Computed values

Compound	Symmetry	Theory	Remark	net magnetic moment μ [μB/atom]
NiInO$_3$	R3	HSE	the magnetic order is undecided	0.20
In$_3$AsS$_6$	P2$_1$/m	r²SCAN+rVV10	-	0.00
Ga$_2$WN$_4$	P2$_1$	r²SCAN+rVV10	-	0.00
Ti$_3$Cu$_3$Sb$_4$	Fdd2	r²SCAN+rVV10	-	0.31
Ba$_5$(BO$_3$)$_3$Cl	C222$_1$	r²SCAN	-	0.00
Ac2NiHfSbAsF4	P3m1	HSE	-	0.00
TiFeSi	Pnma	GGA-PBEsol	-	0.00
Zn$_2$Ge$_4$(NH$_3$)$_4$(CH$_3$)$_4$SeS$_7$	P1	HSE	-	0.00
Ta$_3$N$_3$SeS$_2$	Pmmn	B3LYP	-	0.00
Sr3Y2Si3	P4/mbm	r²SCAN	the magnetic order is undecided	0.05
Rh$_5$Ge$_3$	Pbam	r²SCAN	-	0.00
Cu$_2$GeMoO$_6$	Ima2	r²SCAN	-	0.00
Ir$_4$Ge$_3$	Cmcm	r²SCAN	-	0.00
CoPd$_2$Be$_3$	P$\bar{3}$m1	r²SCAN	-	0.00
HfZr$_3$Re$_6$Zn$_2$	P3m1	r²SCAN	the magnetic order is undecided	0.02
Cu$_4$WO$_5$	P4$_2$/mcm	r²SCAN	-	0.00
La$_2$Co$_3$CuGe$_4$	P$\bar{4}$m2	r²SCAN	-	0.00
V3Mn	R-3m	r²SCAN	-	0.00
RbAgSnBi$_2$	Pnma	r²SCAN	-	0.00
Y$_3$CuTe$_5$	Cmcm	r²SCAN	-	0.00
RbGdRuH6	F-43m	r²SCAN	-	0.78
TiInC	P3m1	r²SCAN	-	0.00
Ni$_2$Pd$_6$Sb	Immm	r²SCAN	the magnetic order is undecided	0.00
Fe$_2$CuGe	I4/mmm	r²SCAN	-	0.00
Nb$_2$V$_5$CrBeB$_4$	P4/mcc	r²SCAN	-	0.00
Tl$_4$Sb$_4$TeS$_7$	P1	vdW-DF-cx	-	0.00
Pd$_3$AgSe	Pa$\bar{3}$	r²SCAN	-	0.00
Y2Pt5Bi	P-3m1	r²SCAN	-	0.00
RuSiO$_5$	P2	r²SCAN+rVV10	-	0.07
Mg$_4$Si	P$\bar{4}$2$_1$c	r²SCAN	-	0.00
Ca$_4$P$_2$Se	I$\bar{4}$2d	r²SCAN	-	0.00
AlCrO3	P321	r²SCAN+U	-	0.00